Calculated properties

Task: estimate the r²SCAN+rVV10//rev-vdW-DF2 result for the dissociation step *CH3CHC(O)CHCCHCHC → *CH3CHC(O)CHC + *CHCHC on the (0001) facet of Ru (remark: not checked against measurements).
Answer: reaction energy at infinite separation of the adsorbed species 0.13 eV

Q: What does RPBE//rev-vdW-DF2 give for the surface reaction C5H4(C2H5)* → cyclo[C(CH2CH2)CHCHCHCH]* + H* on the (110) facet of Mo (remark: not checked against measurements)?
A: The reaction energy at infinite separation of the adsorbed species is -0.12 eV.